Ba2Ag2Sn, film, in (010) orientation,, approximately 13 Å thick, indexed in the ordered unit cell, with Zn on the outermost Ag sites
functional: GGA-PBEsol
density of states within about 0.2 eV of the Fermi level: 0.495 states/eV per atom

LaRh2Si2N (space group #139), (100) facet, d_slab = 8.0 Å
functional: HSE
remark: doubtful: it includes the strain energy of another functional's geometry
surface energy: 1.85 J/m²